| compound | space group | case | method | remark | result |
|---|---|---|---|---|---|
| ZrAgGa2 | P4/mmm | +3% biaxial strain in the (001) plane | DFT-HSE06 | doubtful | elastic strain energy 15.12 meV/atom |
| GaAlP2 | I-42d | +3% biaxial strain in the (001) plane, other dimensions held | GFN1-xTB (tight binding) | - | elastic strain energy 17.88 meV/atom; ⟨σ∥⟩ (tension positive) 4.070 GPa |
| Sr2HfO4 | Pbam | -3% biaxial strain in the (001) plane | DFT-PBEsol | - | elastic strain energy 20.93 meV/atom; ⟨σ∥⟩ (tension positive) -7.881 GPa |
| zincblende InP | F-43m | +2.4% uniaxial strain along [110] | DFT-PBEsol | - | elastic strain energy 3.845 meV/atom; uniaxial tensile stress (negative in compression) 2.009 GPa |
| CaAg2GeS4 | I222 | +0.75% uniaxial strain along [100] | r2SCAN+D3(BJ) | - | elastic strain energy 0.210 meV/atom; uniaxial tensile stress (negative in compression) 0.417 GPa |
| MgGaAlSeS2Te | P1 | -1.6% biaxial strain in the (001) plane | PET-OMat-S+D3(BJ) (machine-learned potential) | - | elastic strain energy 1.802 meV/atom; ⟨σ∥⟩ (tension positive) -0.731 GPa |
| ZrRu2Si | Fm-3m | -3% uniaxial strain along [001], other dimensions held | DFT-r2SCAN | - | elastic strain energy 19.45 meV/atom; uniaxial tensile stress (negative in compression) -14.36 GPa |
| galena (PbS) | Fm-3m | +0.5% uniaxial strain along [110] | DFT-PBEsol | - | elastic strain energy 0.088 meV/atom; uniaxial tensile stress (negative in compression) 0.320 GPa |
| L10 VIr | P4/mmm | +1.8% shear strain between [110] and [001] | MACE-MPA-0 (machine-learned potential) | - | elastic strain energy 1.555 meV/atom; τ_shear 2.005 GPa |
| γ-H4NBr | - | -0.75% uniaxial strain along [100] | PET-OMAD-S+D3(BJ) (machine-learned potential) | - | elastic strain energy 0.039 meV/atom; uniaxial tensile stress (negative in compression) -0.183 GPa |
| CsRbSn2O3 | R-3m | -2.4% biaxial strain in the (10-10) plane, other dimensions held | DFT (LDA) | - | elastic strain energy 6.472 meV/atom; ⟨σ∥⟩ (tension positive) -1.962 GPa |
| CdO | Fm-3m | -2.4% uniaxial strain along [001] | PET-OMat-S (machine-learned potential) | - | elastic strain energy 2.928 meV/atom; uniaxial tensile stress (negative in compression) -2.910 GPa |